Simulation summary

formula; case; theory; dTS(W–F) of the bond cleaved in the reaction [Å]; lower bound on the imaginary frequency along the reaction coordinate at the transition state [cm⁻¹]; ZPE correction to ETS (reference: separated reactants) [eV]
clean TiN (100) facet; reaction WF6 → WF5* + F*, 1.16 nm² cell; r2SCAN+rVV10; 2.82; 136; 0.00